Simulation summary

DFT (LDA) run on Ba2SrSn3O9 (barium strontium tin oxide) (P-3m1) finished: energy of mixing from BaSnO3 and SrSnO3 in the Pm-3m structure = 1.068 meV/atom
DFT (r2SCAN) run on BaSr2Sn3O9 (barium strontium tin oxide) (P-3m1) (remark: doubtful: the cell and its end members may not have kept one structure) finished: energy of mixing from BaSnO3 and SrSnO3 in the Pm-3m structure = 1.519 meV/atom